First-principles data

crystal; symmetry; functional; result
La2Ni2SbAs; P-6m2; DFT (r2SCAN); (ρλ)_max (worst transport axis) 76.0 ×10⁻¹⁶ Ω m²
Y4Bi3As; Cmmm; r2SCAN+rVV10; (ρλ)_max (worst transport axis) 89.5 ×10⁻¹⁶ Ω m²
Ba3RhIn; C2/m; DFT (r2SCAN); (ρλ)_max (worst transport axis) 85.5 ×10⁻¹⁶ Ω m²
VWMnCo9; R3m; DFT (r2SCAN); "(ρλ)_max (worst transport axis) 18.6 ×10⁻¹⁶ Ω m²; transport spin polarization Pt 5 %"
VNiZn; I4mm; DFT (r2SCAN); (ρλ)_max (worst transport axis) 12.2 ×10⁻¹⁶ Ω m²
Ce2YN3; Immm; DFT (r2SCAN); "(ρλ)_max (worst transport axis) 22.0 ×10⁻¹⁶ Ω m²; transport spin polarization Pt -46 %"
La2NiAl6Si4; R-3m; DFT (r2SCAN); (ρλ)_max (worst transport axis) 73.5 ×10⁻¹⁶ Ω m²
Y6PtAs2S3; C2/m; DFT (r2SCAN); (ρλ)_max (worst transport axis) 45.7 ×10⁻¹⁶ Ω m²